Calculated properties

At the BEEF-vdW level, Hg_Zn (9-fold site) in Y₃Zn₄Al₇ (C2/m) (1/12 substitution) (remark: doubtful: it includes the strain energy of another functional's geometry) shows a substitution energy E_sub of 0.74 eV.
At the DFT (r2SCAN) level, P_Se (site 2 of 3) in La₃MnGaSe₇ (P6₃) (1/28 substitution) (remark: not the ground state) shows a substitution energy E_sub of 2.42 eV.
At the MACE-MPA-0 (machine-learned potential) level, Ag_Co in Co₂AlSi₂ (P3̄m1) (1/12 substitution) shows a substitution energy E_sub of 2.47 eV.
At the optB88-vdW level, Ti_V in CaVB₄ (P6/mmm) (1/4 substitution) (remark: doubtful: it includes the strain energy of another functional's geometry) shows a substitution energy E_sub of -0.83 eV.
At the MACE-MPA-0 (machine-learned potential) level, Zn_Al (next to 6 Al, 1 Pt and 7 Rh) in Rh₅PtAl₆ (C2/m) (1/18 substitution) shows a substitution energy E_sub of 0.81 eV.
According to DFT-PBEsol, Ge_O in rutile VO₂ (P4₂/mnm) (1/16 substitution) (remark: doubtful: the cell isn't fully relaxed) has a substitution energy E_sub of 4.46 eV.
At the DFT (r2SCAN) level, Si_Ga (site 3 of 3) in Y₄ZnGa₃ (Pmm2) (1/12 substitution) shows a substitution energy E_sub of -0.37 eV.
At the DFT (r2SCAN) level, B_Ge in alpha-PbO2-type GeO₂ (1/8 substitution) shows a substitution energy E_sub of 2.29 eV.
According to MS-B86bl, Sn_In (next to 2 In and 10 Sr) in Sr₇In₃O₂ (P2/m) (1/6 substitution) (remark: doubtful: it includes the strain energy of another functional's geometry) has a substitution energy E_sub of -0.49 eV.
At the MACE-MPA-0 (machine-learned potential) level, As_Al (13-fold site) in Ti₆Ir₇Al₁₆ (Fm3̄m) (1/16 substitution) shows a substitution energy E_sub of 1.39 eV.
At the DFT (LDA) level, Se substituting for P in In3NP2 (Imm2) (1 in 10) (remark: doubtful: it includes the strain energy of another functional's geometry) shows a substitution energy E_sub of -0.31 eV.
At the r2SCAN+rVV10 level, Cl_P (3-fold site) in Y₂Ni₁₂P₇ (P6̄) (1/14 substitution) shows a substitution energy E_sub of 1.16 eV.
At the BEEF-vdW level, Y substituting for La (site 1 of 2) in Ca3La3Sn4 (Amm2) (1 in 9) (remark: doubtful: it includes the strain energy of another functional's geometry) shows a substitution energy E_sub of 0.34 eV.
At the mBEEF level, As_Al (site 1 of 2) in D022 TiAl₃ (1/27 substitution) (remark: doubtful: it includes the strain energy of another functional's geometry) shows a substitution energy E_sub of -0.41 eV.
At the PET-OMAD-S (machine-learned potential) level, Ti_Sc (site 2 of 3) in Sc₅PtAu₄ (P4/mmm) (1/20 substitution) shows a substitution energy E_sub of 1.09 eV.
According to hybrid DFT (HSE06), Y_La in La₂FeSnO₆ (R3̄) (1/6 substitution) (remark: not the ground state) has a substitution energy E_sub of 0.12 eV.
According to DFT-PBEsol, Pd_Pt in Pt₂Ni₃ (R3̄m) (1/14 substitution) has a substitution energy E_sub of 0.17 eV.
At the hybrid DFT (HSE06) level, Se_As (site 1 of 3) in Ga₇BAs₄Sb₄ (Amm2) (1/8 substitution) (remark: doubtful: it includes the strain energy of another functional's geometry) shows a substitution energy E_sub of 0.61 eV.
At the hybrid DFT (HSE06) level, Ta_Zr (15-fold site) in Zr₅Ge₃ (P6₃/mcm) (1/20 substitution) shows a substitution energy E_sub of 1.37 eV.
According to DFT-PBEsol, Mg_Ag in Co₂AgAl (P6̄m2) (1/9 substitution) has a substitution energy E_sub of -1.00 eV.
According to DFT (r2SCAN), C_P in Sc₈P₃S₄O (R3̄m) (1/6 substitution) has a substitution energy E_sub of 1.22 eV.
At the SCAN+rVV10 level, Cl substituting for P in black P (Cmce) (1 in 24) (remark: doubtful: it includes the strain energy of another functional's geometry) shows a substitution energy E_sub of 1.92 eV.
At the SevenNet-0 (machine-learned potential) level, Bi_Si (next to 6 Ti) in WTi₅C₄Si₂ (P3m1) (1/8 substitution) shows a substitution energy E_sub of 0.85 eV.
According to DFT (LDA), Nb_Cu (site 2 of 2) in kesterite Cu₂ZnGeTe₄ (1/8 substitution) (remark: doubtful: it includes the strain energy of another functional's geometry) has a substitution energy E_sub of 1.71 eV.
At the DFT-PBEsol level, Ca substituting for Pt in PtS (P42/mmc) (1 in 16) (remark: doubtful: it includes the strain energy of another functional's geometry) shows a substitution energy E_sub of -2.60 eV.
At the MACE-MPA-0 (machine-learned potential) level, Al_In in ScPt₆In (P4/mmm) (1/4 substitution) shows a substitution energy E_sub of -1.15 eV.
According to hybrid DFT (HSE06), O_N (site 2 of 2) in Nb₈CN₃ (P3̄m1) (1/12 substitution) has a substitution energy E_sub of -0.32 eV.
According to DFT-PBEsol, Ni_Pt (11-fold site) in LaPt₆Ge₃Si (P6̄m2) (1/18 substitution) has a substitution energy E_sub of 0.36 eV.
According to DFT (r2SCAN), B_Ni in Fe₂Co₃Pt₂Ni (C2) (1/4 substitution) (remark: doubtful: it includes the strain energy of another functional's geometry) has a substitution energy E_sub of 1.26 eV.
According to PET-OMat-S (machine-learned potential), Ag_Pd in Ca₂PdCuP₂ (P6̄m2) (1/4 substitution) has a substitution energy E_sub of 1.00 eV.
According to DFT (r2SCAN), Ga substituting for Al in Nb6PtAl (Pm-3) (1 in 4) has a substitution energy E_sub of 0.04 eV.
According to DFT-PBEsol, Be substituting for In in rock-salt InSe (Fm-3m) (1 in 16) has a substitution energy E_sub of 0.50 eV.